DFT results

When the B1 InN (001) surface (4.7 Å slab) is calculated with PBE (remark: doubtful: it includes the strain energy of another functional's geometry), the surface energy is 0.66 J/m².

We ran r2SCAN on the Li2SnN2 (11-20) surface in P-3m1, #164 (8.1 Å slab) and found that its surface energy is 1.61 J/m².

We ran PBEsol on the CrB-type NiB (001) surface (10.4 Å slab) and found that its surface energy is 2.82 J/m².

We ran optB88-vdW on the TaNbAsP (010) surface in Imm2, #44 (6.8 Å slab) (remark: doubtful: it includes the strain energy of another functional's geometry) and found that its surface energy is 2.57 J/m².

When the (11-20) surface of ZnSiP2 in P3m1 (5.7 Å film) is calculated with PBE, the surface energy is 0.55 J/m².

When the Rh2O3(II)-type In2O3 (010) surface (11.2 Å slab) is calculated with MACE-MPA-0+D3(BJ) (machine-learned potential), the surface energy is 1.62 J/m².

We ran r2SCAN on the TiGa3 (111) surface in Pm-3m, #221 (4.5 Å slab) and found that its surface energy is 0.93 J/m².

When the fcc Co (111) surface (14.0 Å slab) is calculated with PET-OMat-S (machine-learned potential), the surface energy is 2.06 J/m². Experimentally, Co (Fm-3m) has a mean surface energy of 1.95 J/m² (solid-vapour, near melting point).

When the AuAg3 (001) surface in Pmmn, #59 (10.0 Å slab) is calculated with PBEsol, the surface energy is 1.04 J/m².

We ran revPBE on the OsRhAl2 (110) surface in Fm-3m, #225 (16.9 Å slab) (remark: doubtful: it includes the strain energy of another functional's geometry) and found that its surface energy is 2.14 J/m².

When the PdAu3 (100) surface in C2/m, #12 (14.1 Å slab) is calculated with EAM (force field), the surface energy is 1.05 J/m².

When the (110) surface of Cu in Fm-3m (3.8 Å film) is calculated with CHGNet 0.3.0 (machine-learned potential), the surface energy is 1.20 J/m². When Cu (fcc, Fm-3m) is measured, the mean surface energy is 1.7 J/m².

When the zincblende AlP (110) surface (9.7 Å slab) is calculated with r2SCAN, the surface energy is 1.04 J/m².

We ran PBEsol on the CsGaSe3 (010) surface in P21/c, #14 (6.4 Å slab) and found that its surface energy is 0.11 J/m².

When the ordered NiSe0.5S0.5 (11-20) surface in P-6m2, #187 (7.1 Å slab) is calculated with PBEsol (remark: doubtful: it includes the strain energy of another functional's geometry), the surface energy is 0.54 J/m².

When the ordered Hg0.5Zn0.5Te (11-20) surface in R3m, #160 (6.7 Å slab) is calculated with PBEsol, the surface energy is 0.24 J/m².

When the RuRhCoAl3 (010) surface in Amm2, #38 (6.2 Å slab) is calculated with r2SCAN, the surface energy is 2.46 J/m².

We ran MACE-MPA-0 (machine-learned potential) on the (010) surface of PdNiGe in Amm2 (5.5 Å film) and found that its surface energy is 1.46 J/m².

We ran PBEsol on the NbP (110) surface in I41md, #109 (3.5 Å slab) and found that its surface energy is 2.41 J/m².

When the AgO (101) surface in P42/mmc, #131 (11.1 Å slab) is calculated with r2SCAN+D3(BJ) (remark: doubtful: it includes the strain energy of another functional's geometry), the surface energy is 0.76 J/m².

We ran r2SCAN on the ordered TiSi0.5Ge0.5 (010) surface in P-6m2, #187 (5.2 Å slab) (remark: doubtful: it includes the strain energy of another functional's geometry) and found that its surface energy is 1.79 J/m².

We ran r2SCAN+rVV10 on the (010) surface of YScInN3 in Imm2 (7.0 Å film) (remark: doubtful: it includes the strain energy of another functional's geometry) and found that its surface energy is 1.31 J/m².

When the (100) surface of MoFeAl in I4mm (7.1 Å film) is calculated with PBE (remark: doubtful: it includes the strain energy of another functional's geometry), the surface energy is 3.07 J/m².

We ran PBEsol on the ordered W0.5Mo0.5 (100) surface in Cmmm, #65 (11.0 Å slab) and found that its surface energy is 3.98 J/m².